Computed values

GaZr2Te4 (space group C2/m, no. 12) by r²SCAN+rVV10 -> magnitude of e²qQ/h at the Zr site 17.0 MHz, highest Zr NQR frequency 5.11 MHz
BaNiIrZn (space group R3m, no. 160) by r2SCAN -> imaginary part of the interband dielectric function at 0.5 eV 25, imaginary part of the interband dielectric function at 0.75 eV 57, imaginary part of the interband dielectric function at 1 eV 30, imaginary part of the interband dielectric function at 1.25 eV 20, imaginary part of the interband dielectric function at 1.5 eV 15, imaginary part of the interband dielectric function at 2 eV 13
Rb3CdPb4 (space group Pmmn, no. 59) by r2SCAN -> electronic density of states N(EF) with SO coupling 0.35 per eV per atom
C16H22Ce2O14P4 (space group P-1, no. 2) by r²SCAN+rVV10 -> incompressibility 32 GPa
Y2SnSb (space group Cmcm, no. 63) by r²SCAN+rVV10 -> ρλ figure of merit along the worst transport axis 65.4 ×10⁻¹⁶ Ω m²
Cs2NaMnI6 (space group P-3m1) by r²SCAN+U+rVV10 -> unsigned on-site spin magnetic moment (Mn, w/ SOC) 4.43 μB, total ms (with SOC) 4.08 μB per formula unit
CuAt2O6 (space group P21, no. 4) by r²SCAN+U -> unsigned on-site spin magnetic moment (Cu, w/ SOC) 0.71 μB
Rb8Au3Br4Cl (space group R-3m) by r²SCAN+rVV10 -> ΔHf -1.3 eV/atom
CsEuS2 (space group R-3m, no. 166) by r²SCAN+rVV10 -> spontaneous magnetization 0.58 T, DOS spin polarization at EF 100 %
Na2Sr3ThS6 (space group C2/m, no. 12) by r²SCAN+rVV10 -> ΔHf -2.2 eV/atom
SrGaTeO5 (space group C2/c) by r2SCAN -> number of electrons in occupied 5p states per Te atom 1.4, DOS-weighted average of E − EF over occupied Te 5p states -7.49 eV, number of electrons in occupied 2p states per O atom 5.0, DOS-weighted average of E − EF over occupied O 2p states -4.54 eV
SrPdAg3 (space group P21/m) by r2SCAN -> electronic DOS at the Fermi energy 0.30 per eV per atom
SrBiO(AsO4) (space group P-1) by r²SCAN shifted to the HSE06 gap -> n(589 nm) at 31° from the a axis 1.93, refractive index approximately perpendicular to (001) at a wavelength of 589 nm 1.94, RI at 589 nm (vibration direction 40° from b) 1.98
K2ZrH6 (space group Ama2, no. 40) by r2SCAN -> 44 component of the elastic stiffness tensor in Voigt notation 22.9 GPa, 55 component of the elastic stiffness tensor in Voigt notation 12.6 GPa, 66 component of the elastic stiffness tensor in Voigt notation 21.4 GPa
Ba2LaSe3 (space group P-3m1, no. 164) by r²SCAN+rVV10 -> wavelength of the dip in R(λ) 600 nm, dip reflectance 5 %
C18H18ClNO (space group P-1, no. 2) by r²SCAN+rVV10 -> me* at 11° from b 2.8 m_0, electron effective mass me* at 5° from a 6.0 m_0, me* at 5° from the ab-plane normal 24 m_0